ZnBr2 (R-3m): calculated and measured properties

Lattice constant a: calculated: r2SCAN+D3(BJ) 3.731 Å | lab: 3.92 Å (CdCl2 type); 3.93 Å (C19)
Cohesive energy: calculated: r2SCAN+rVV10 2.52 eV/atom | lab: 162.6 kcal/mol, or 2.35 eV per atom (CdCl2 type)